Task: estimate the r2SCAN+rVV10 result for InSb2S4Cl (space group C2/m).
Answer: mh* along the heaviest direction 4.57 m0, VB1–VB2 splitting at the VBM 0.28 eV, minimum energy separation to the next conduction band for states near the CBM 0.03 eV, smallest separation ΔE_min to the next band for near-edge hole states 0.07 eV and avg. intralayer hole eff. mass 0.97 m0

Q: What does PBE give for Ti2AlC MAX phase (space group P63/mmc) (wavelength: 450, thickness: 10)?
A: The chroma C* is 4, the solar absorptance αs (flat surface) is 49 %, the T_vis (daylight, 10 nm thick film) is 25 %, the hyperbolic bandwidth is 0.00 eV and the polarization contrast in reflectance at 450 nm is 6 points.

Q: What does Boltzmann equation in PET-MAD, on a structure that the potential relaxed and DFT didn't give for Hf2N2S (space group P63/mmc) (temperature: 300)?
A: The direction-averaged lattice thermal conductivity at room temperature from the phonon BTE with a machine-learning interatomic potential is 12.32 W m-1 K-1, the κL along the highest-κL direction (BTE, MLIP, 300 K) is 15.52 W m-1 K-1, the phonon thermal conductivity κph in the direction where it is lowest, from the Boltzmann equation with an ML potential at room temperature is 5.91 W m-1 K-1, the ratio of κL along the most conductive direction to that along the least conductive at room temperature (Boltzmann transport, ML interatomic potential) is 2.62, the directionally averaged lattice thermal conductivity κL of the isotopically pure crystal at room temperature from the phonon BTE with an ML potential is 12.46 W m-1 K-1 and the average phonon linewidth as a percentage of frequency at room temperature from a BTE calculation with a machine learning potential (MLP) is 0.9 %.

Q: What does r2SCAN give for AgZn5 (space group Cmmm)?
A: The formation energy from the elements is 0.0 eV atom⁻¹.

Task: estimate the HSE06, on the structure from r2SCAN result for RbLiHfF6 (space group Pnma).
Answer: ion-clamped dielectric constant from the HSE06 hybrid functional 1.98

Q: What does vdW-DF3-opt2 give for ZrP2O7 (zirconium(IV) pyrophosphate) (space group R-3)?
A: The formation energy from the elements is -2.7 eV atom⁻¹.

Q: What does r2SCAN give for MgPtSi (space group Pnma)?
A: The solar absorptance αs (flat surface) is 36 %, the Q_LSP (−ε′/ε″) at 633 nm is 0.60, the reflectance R at λ = 633 nm is 66 %, the T_vis (daylight, 10 nm thick film) is 32 %, the polarization contrast in reflectance at 633 nm is 11 points and the second-highest principal plasma energy divided by the highest is 0.94.

In experiments on Sb2S3 (stibnite, Pnma), the static permittivity is 15 (in the basal plane, 298 K, at 1 kHz).
Task: estimate the r2SCAN result for Sb2S3 (diantimony trisulfide) (space group P21/m).
Answer: εs 68

Q: What does r2SCAN+rVV10 give for La3Si3H2 (space group Cmcm)?
A: The ρ_calc is 5.28 g/cm³, the atomisation energy per atom is 4.80 eV atom⁻¹ and the DOS(EF) is 0.231 per eV per atom.

Task: estimate the r2SCAN+rVV10 result for Cs3MgI5 (space group I4/mcm).
Answer: dn_avg/dP 58.47 10⁻³ per GPa, maximum stress-optic coefficient 12.4 per TPa, largest longitudinal-mode acousto-optic figure of merit 59.03 10⁻¹⁵ s³/kg and largest Brillouin scattering figure of merit n⁷p²/ρv 353.5 10⁻⁹ m² s/kg

Q: What does r2SCAN give for ScTcB2 (space group Amm2)?
A: The magnetization M is 0.0 μB per atom.

Q: What does r2SCAN give for Zr2PtN (space group Cmcm)?
A: The square root of the Fermi-surface average of v_F² is 3.79 10⁵ m/s and the ωp,max/ωp,min is 1.71.